Simulation summary

calcium-doped Hf₀.₅Zr₀.₅O₂, monoclinic P21/c polymorph, 3.12% cation-site substitution, 1.56% of O sites vacant as compensation, Zr₁₆Hf₁₅CaO₆₃ SQS supercell, one configuration, matched to the polar phase's (001) plane at +2% biaxial strain, own lowest-energy orientation by r²SCAN+rVV10 => mean Born charge of calcium 2.53 e, mean Born charge of hafnium 5.15 e, mean Born charge of zirconium 5.23 e, mean Born charge of oxygen -2.59 e